amorphous Nb54Ta37Hf9 oxide by r2SCAN+rVV10 (remark: a learned potential made the glass) -> mean Born charge of Hf 5.52 e, mean Born charge of Nb 6.10 e, mean Born charge of O -2.52 e, mean Born charge of Ta 6.42 e
ZrO₂–Al₂O₃–Ta₂O₅ glass (54 mol% ZrO₂, 24.8 mol% Al₂O₃, 21.2 mol% Ta₂O₅) by r2SCAN+rVV10 (remark: a learned potential made the glass) -> mean Born charge of Al 3.08 e, mean Born charge of O -2.31 e, mean Born charge of Ta 5.69 e, mean Born charge of Zr 5.01 e
Ge₂₉Si₃₂Se₃₉ glass (at.%) by r2SCAN+rVV10 (remark: a learned potential made the glass) -> mean Born charge of Ge 0.89 e, mean Born charge of Se -1.65 e, mean Born charge of Si 1.18 e
Si₀.₈₇Al₀.₁₃O₁.₃₆N₀.₃₈ glass by r2SCAN+rVV10 (remark: a learned potential made the glass) -> mean Born charge of Al 2.64 e, mean Born charge of N -2.05 e, mean Born charge of O -1.72 e, mean Born charge of Si 3.18 e
SiO₂-ZrO₂ glass (molar ratio 80:20) by r2SCAN+rVV10 (remark: a learned potential made the glass; the cells have voids) -> mean Born charge of O -1.77 e, mean Born charge of Si 3.36 e, mean Born charge of Zr 4.25 e
HfO₂–ZrO₂–La₂O₃ glass (64.1 mol% HfO₂, 25.4 mol% ZrO₂, 10.5 mol% La₂O₃) by r2SCAN+rVV10 (remark: a learned potential made the glass) -> mean Born charge of Hf 4.92 e, mean Born charge of La 4.29 e, mean Born charge of O -2.53 e, mean Born charge of Zr 4.99 e
Ta₂O₅–BaO glass (42.9 mol% Ta₂O₅, 57.1 mol% BaO) by r2SCAN+rVV10 (remark: a learned potential made the glass) -> mean Born charge of Ba 2.84 e, mean Born charge of O -2.19 e, mean Born charge of Ta 5.05 e
La₀.₅Zr₀.₅O₁.₀₇N₀.₄₆ glass by r2SCAN+rVV10 (remark: a learned potential made the glass) -> mean Born charge of La 4.19 e, mean Born charge of N -3.30 e, mean Born charge of O -2.73 e, mean Born charge of Zr 4.63 e
an amorphous solid of 47.7% Li2O, 52.3% B2O3 by moles by r2SCAN+rVV10 (remark: a learned potential made the glass) -> mean Born charge of B 2.12 e, mean Born charge of Li 1.05 e, mean Born charge of O -1.56 e
HfO₂–ZrO₂–TiO₂ glass (60 mol% HfO₂, 28 mol% ZrO₂, 12 mol% TiO₂) by r2SCAN+rVV10 (remark: a learned potential made the glass) -> mean Born charge of Hf 5.09 e, mean Born charge of O -2.52 e, mean Born charge of Ti 4.67 e, mean Born charge of Zr 5.14 e
In₆Ge₂₃Se₇₁ glass (at.%) by r2SCAN+rVV10 (remark: a learned potential made the glass) -> mean Born charge of Ge 2.40 e, mean Born charge of In 2.81 e, mean Born charge of Se -1.02 e
HfO₂–Al₂O₃ glass (70.1 mol% HfO₂, 29.9 mol% Al₂O₃) by r2SCAN+rVV10 (remark: a learned potential made the glass) -> mean Born charge of Al 2.93 e, mean Born charge of Hf 4.76 e, mean Born charge of O -2.21 e